Fe2OY (space group Imma, no. 74), -1.5% axial strain in the [010] direction; DFT (PBEsol); net moment: 0.15 μB per atom
AlRu5W4 (space group P4/mmm, no. 123); PET-OMat-S (machine-learned potential); volume: 14.7 Å³ per atom
Bi2NiSc (space group P4/nmm, no. 129); vdW-DF-cx; density of states within about 0.2 eV of the Fermi level: 0.637 states/eV per atom
InBi (space group P-6m2); WC; calculated band gap: 0.00 eV
CaCoF5 (space group C2/m, no. 12), (001) plane strained biaxially by -3%, remaining dimensions unchanged; DFT (r2SCAN); net moment: 0.00 μB per atom
spinel Cr2CuTe4, uudd state; LDA (VWN); density of states within about 0.4 eV of the Fermi level: 0.461 states/eV per atom; largest spin moment on one atom: 2.739 μB; energy relative to the parallel start: 87.81 meV per Cr atom [experiment: Cr2CuTe4 (spinel, Fd-3m): ordered moment = 1.982 μB (for Cr, 298 K, B site)]
C4H8N3O4As (space group P1, no. 1), under 2 GPa; HSE06+BSE; binding energy of the lowest direct exciton: 1.296 eV; energy of the lowest bright exciton: 3.206 eV; refractive index at 589 nm with excitons: 1.914
rock-salt scandium monoselenide (space group Fm-3m, no. 225), biaxially strained by -1.5% in the (111) plane; WC; density of states within about 0.2 eV of the Fermi level: 0.585 states/eV per atom; mean Fermi velocity: 6.606 10⁵ m/s; energy relative to the unstrained cell: 3.168 meV/atom; mean in-plane stress, positive in tension: -1.604 GPa